Computed values

PBE+D3(BJ) run on TaWS4 in P-6m2, I substituting for S (next to 3 Ta), 1 in 16 finished: lattice parameter a = 3.244 Å, unit-cell edge length c = 12.36 Å, avg. dopant–NN distance (3 neighbors) = 2.815 Å, lattice volume change on a per-atom basis = 3.771 %
r²SCAN run on InGa2Al3N6 in Pm, arsenic incorporated on the nitrogen sublattice (next to 1 Al, 1 Ga and 2 In), 1 out of 12 finished: lattice parameter a = 5.661 Å, unit-cell parameter b = 3.241 Å, unit-cell edge length c = 8.027 Å, avg. dopant–NN distance (4 neighbors) = 2.292 Å, lattice volume change on a per-atom basis = 6.606 %
PBEsol run on In2Ga2P3Bi in Cm, Sn substituting for In (next to 4 P), 25% Sn finished: lattice parameter a = 14.37 Å, unit-cell parameter b = 3.959 Å, unit-cell edge length c = 7.279 Å, avg. dopant–NN distance (4 neighbors) = 2.684 Å, lattice volume change on a per-atom basis = -0.197 %
PBEsol run on GaAlN2 in Cm finished: lattice parameter a = 16.34 Å, unit-cell parameter b = 3.146 Å, unit-cell edge length c = 5.093 Å